the aqueous reaction H2O + Sn(OH)3(OSiF3) → SiF3(OH) + Sn(OH)4, undissociated molecules at 1 mol/L in pure water, no explicit solvent | DLPNO-CCSD(T)/CBS//B3LYP-D4 plus ωB97M-V/SMD solvation (remark: checked against only a few measurements) | free-energy change ΔG from reactants to products at 25 °C 1.5 kJ mol⁻¹
aqueous-phase reaction between H2O and W(O)2(OH)(NHW(O)2(OH)) producing W(O)2(OH)(NH2) and W(O)2(OH)2, 1 M undissociated species in pure water, implicit solvent only | DLPNO-CCSD(T)/CBS//B3LYP-D4 plus ωB97M-V/SMD solvation (remark: checked against only a few measurements) | free-energy change ΔG from reactants to products at 25 °C -55.1 kJ mol⁻¹
aqueous reaction with reactants NH2OH and SiH(SiH3)2(OSiH3) and products SiH(ONH2)(SiH3)(OSiH3) and SiH4, 1 M undissociated species in pure water, implicit solvent only | LC-ωPBE-D3(BJ)/SMD//B3LYP-D4 (remark: checked against only a few measurements) | free-energy change ΔG from reactants to products at 25 °C -85.0 kJ mol⁻¹
aqueous reaction between B(NH2)2(NHB(NH2)2) and H2O yielding B(NH2)3 plus B(OH)(NH2)2, 1 M undissociated species in pure water, implicit solvent only | ωB97M-V/C-PCM//B3LYP-D4 (remark: checked against only a few measurements) | free-energy change ΔG from reactants to products at 25 °C -50.6 kJ mol⁻¹
aqueous reaction with reactants NH2OH and SiF2(OH)(CH2SiH3) and products SiH3(CH3) and SiF2(OH)(ONH2), 1 M undissociated species in pure water, implicit solvent only | ωB97M-V/SMD//B3LYP-D4 (remark: checked against only a few measurements) | free-energy change ΔG from reactants to products at 25 °C -69.7 kJ mol⁻¹ | electronic reaction energy ΔE -67.4 kJ mol⁻¹
aqueous reaction with reactants H2O2 and SiF(OH)3 and products H2O and SiF(OH)2(OOH), 1 M undissociated species in pure water, implicit solvent only | LC-ωPBE-D3(BJ)/SMD//B3LYP-D4 (remark: checked against only a few measurements) | free-energy change ΔG from reactants to products at 25 °C 32.9 kJ mol⁻¹
aqueous-phase reaction between HF and Hf(OH)3(OHfF2(OH)) producing HfF3(OH) and Hf(OH)4, 1 M undissociated species in pure water, implicit solvent only | ωB97M-V/SMD//B3LYP-D4 (remark: checked against only a few measurements; the continuum hydrates HF too weakly) | free-energy change ΔG from reactants to products at 25 °C -42.6 kJ mol⁻¹ | electronic reaction energy ΔE -19.2 kJ mol⁻¹
the aqueous reaction H2O + ZrF3(OSi(OH)3) → Si(OH)4 + ZrF3(OH), undissociated molecules at 1 mol/L in pure water, no explicit solvent | ωB97M-V/C-PCM//B3LYP-D4 (remark: checked against only a few measurements) | free-energy change ΔG from reactants to products at 25 °C 1.3 kJ mol⁻¹